Computed values

Q: What does MACE-MPA-0 (machine-learned potential) give for Ge5Si3 [P-4m2]?
A: The isotropic shear modulus μ (Hill approximation) is 44.96 GPa, the Young's modulus (Voigt–Reuss–Hill average) is 113.3 GPa, the C11 is 147.9 GPa, the C12 is 31.18 GPa, the C13 is 57.47 GPa and the C33 is 120.0 GPa.

Task: estimate the SevenNet-l3i5 (machine-learned potential) result for MgTe [I4/m].
Answer: isotropic shear modulus μ (Hill approximation) 9.37 GPa, Young's modulus (Voigt–Reuss–Hill average) 25.58 GPa, C11 47.65 GPa, C12 22.87 GPa, C13 18.52 GPa and C33 71.26 GPa

Task: estimate the PET-OMat-S (machine-learned potential) result for RbCrTe2 [C2/c].
Answer: isotropic shear modulus μ (Hill approximation) 3.80 GPa, Young's modulus (Voigt–Reuss–Hill average) 10.06 GPa, highest Gamma-point phonon wavenumber of the calculated cell 237.6 cm-1, Poisson's ratio (Voigt–Reuss–Hill average) 0.325, vL (polycrystal) 1.852 km s⁻¹ and polycrystalline transverse sound velocity 0.943 km s⁻¹

Q: What does MACE-MPA-0 (machine-learned potential) give for Ta5VPd2 [P-4m2]?
A: The isotropic shear modulus μ (Hill approximation) is 75.24 GPa, the Young's modulus (Voigt–Reuss–Hill average) is 201.3 GPa, the C11 is 340.2 GPa, the C12 is 134.6 GPa, the C13 is 138.9 GPa and the C33 is 356.1 GPa.

Task: estimate the DFT-PBEsol result for K2CaH4 [I4/mmm].
Answer: isotropic shear modulus μ (Hill approximation) 14.72 GPa, Young's modulus (Voigt–Reuss–Hill average) 35.73 GPa, C11 46.66 GPa, C12 6.55 GPa and C13 9.72 GPa

Q: What does DFT-r2SCAN give for LuVN2 [P63/mmc]?
A: The isotropic shear modulus μ (Hill approximation) is 169.6 GPa, the Young's modulus (Voigt–Reuss–Hill average) is 414.3 GPa, the C11 is 455.7 GPa, the C12 is 140.3 GPa, the C13 is 113.8 GPa and the C33 is 591.6 GPa.

Task: estimate the PET-OMat-S (machine-learned potential) result for MgCd5S2Te4 [P3m1].
Answer: isotropic shear modulus μ (Hill approximation) 13.41 GPa, Young's modulus (Voigt–Reuss–Hill average) 36.07 GPa, C11 57.00 GPa, C12 31.21 GPa, C13 26.43 GPa and C33 65.70 GPa

Q: What does DFT-r2SCAN give for BeHg3S2Se2 [R3m]?
A: The isotropic shear modulus μ (Hill approximation) is 15.94 GPa, the Young's modulus (Voigt–Reuss–Hill average) is 43.79 GPa, the C11 is 73.87 GPa, the C12 is 42.71 GPa, the C13 is 45.46 GPa and the C33 is 117.2 GPa.

Task: estimate the DFT-PBEsol result for Li2HgSiSSe3 [Cm].
Answer: isotropic shear modulus μ (Hill approximation) 14.69 GPa, Young's modulus (Voigt–Reuss–Hill average) 39.14 GPa, Poisson's ratio (Voigt–Reuss–Hill average) 0.333, vL (polycrystal) 3.554 km s⁻¹ and polycrystalline transverse sound velocity 1.779 km s⁻¹

Q: What does PET-OMat-S (machine-learned potential) give for Ca2LiGa3Al4 [P-4m2]?
A: The isotropic shear modulus μ (Hill approximation) is 32.24 GPa, the Young's modulus (Voigt–Reuss–Hill average) is 79.48 GPa, the C11 is 85.84 GPa, the C12 is 28.74 GPa, the C13 is 27.70 GPa and the C33 is 107.8 GPa.

Q: What does MACE-MPA-0 (machine-learned potential) give for YGe3 [I4/mmm] (in the YSi3 lattice)?
A: The isotropic shear modulus μ (Hill approximation) is 52.95 GPa, the Young's modulus (Voigt–Reuss–Hill average) is 143.4 GPa, the C11 is 227.7 GPa, the C12 is 114.0 GPa, the C13 is 135.8 GPa and the C33 is 257.7 GPa.

Task: estimate the MACE-MPA-0 (machine-learned potential) result for Sr6In2O [Fm-3m].
Answer: isotropic shear modulus μ (Hill approximation) 15.28 GPa, Young's modulus (Voigt–Reuss–Hill average) 38.01 GPa, C11 37.03 GPa, C12 18.59 GPa, C44 21.43 GPa and Poisson's ratio (Voigt–Reuss–Hill average) 0.244

Q: What does SevenNet-l3i5 (machine-learned potential) give for Hf3Pd4Si4 [Immm]?
A: The isotropic shear modulus μ (Hill approximation) is 53.31 GPa, the Young's modulus (Voigt–Reuss–Hill average) is 145.2 GPa, the Poisson's ratio (Voigt–Reuss–Hill average) is 0.362, the vL (polycrystal) is 4.966 km s⁻¹, the polycrystalline transverse sound velocity is 2.309 km s⁻¹ and the ΘD (elastic) is 305.9 K.

Q: What does PET-OMat-S (machine-learned potential) give for HfTiN [P4/nmm]?
A: The isotropic shear modulus μ (Hill approximation) is 108.6 GPa, the Young's modulus (Voigt–Reuss–Hill average) is 269.1 GPa, the C11 is 311.6 GPa, the C12 is 136.3 GPa, the C13 is 104.0 GPa and the C33 is 252.3 GPa.

Q: What does MACE-MPA-0 (machine-learned potential) give for Ti4AuAsN2 [P-6m2]?
A: The isotropic shear modulus μ (Hill approximation) is 71.71 GPa, the Young's modulus (Voigt–Reuss–Hill average) is 188.4 GPa, the C11 is 269.9 GPa, the C12 is 107.3 GPa, the C13 is 128.0 GPa and the C33 is 249.4 GPa.

Task: estimate the PET-MAD-S 1.6 (machine-learned potential) result for RuSn2 [I4/mcm].
Answer: isotropic shear modulus μ (Hill approximation) 52.28 GPa, Young's modulus (Voigt–Reuss–Hill average) 135.6 GPa, C11 202.2 GPa, C12 68.93 GPa, C13 78.26 GPa and C33 152.7 GPa